Calculated properties

1. Si(110), with one H on each top Si atom, F atom (bonded to Si of the surface; one of 3 alike) of reacted ClF3 (split into Cl (on Si) and 3 × F (on Si)), coverage 0.80 per nm²: PBEsol ΔSCF on r2SCAN+rVV10 geometries (remark: other products may be lower) F 1s BE (vs. E_vac of the adsorbate-free surface, one-point calibration to experiment) 691.16 eV